Calculated properties

| Formula | Case | Functional | Remark | Electron affinity [eV] |
|---|---|---|---|---|
| WMoS4 | isolated sheet | r²SCAN | - | 4.2 |
| Bi2Te3 | isolated sheet | PBE+D3(BJ) | - | 4.3 |
| W2MoS6 | sheet, +2.4% uniaxial strain in its plane, at right angles to a shortest lattice vector, other dimensions held | PBE | - | 4.1 |
| ZrTi2S6 | isolated sheet | PBEsol | - | 5.7 |
| SnBiSbTe4 | sheet | HSE06@PBE | - | 4.2 |
| HfZrSn2Se8 | isolated sheet, +2.4% uniaxial strain along a shortest lattice vector, other dimensions held | HSE06 | - | 6.1 |
| In2SeS | isolated sheet | PBEsol | doubtful | 4.5 |
| GeSb2S4 | isolated sheet, -0.5% biaxial strain in its plane | RPBE | doubtful | 4.6 |
| SnGeSe4 | isolated sheet, +1.2% biaxial strain in its plane | PBE | - | 5.6 |
| Ge2S3Se | isolated sheet | HSE06@PBE | doubtful: the step to a band edge, which was taken from another method's bands, may not hold here | 5.4 |
| WS2 | isolated sheet | HSE06 | - | 3.8 |
| In6Se5S | isolated sheet, +2% uniaxial strain along a shortest lattice vector | r2SCAN+D3(BJ) | - | 4.3 |
| NaSbSeTe | isolated sheet, -2.4% uniaxial strain along a shortest lattice vector | HSEsol | - | 4.4 |
| WSe2 | isolated sheet, -1.2% biaxial strain in its plane | r²SCAN | - | 5.1 |
| PbO | sheet | rSCAN | - | 1.9 |
| MoO2 | sheet | PBEsol | - | 5.7 |